Computed values

- Rb₂Cr₂O₇ [C2/c, No. 15], -1.5% uniaxial strain along [010]: LDA strain energy per atom 0.705 meV per atom, uniaxial normal stress (compression negative) -0.637 GPa
- TaNbO₅ [Pm, No. 6], +2% uniaxial strain along [001]: optB88-vdW strain energy per atom 0.540 meV per atom, uniaxial normal stress (compression negative) 1.221 GPa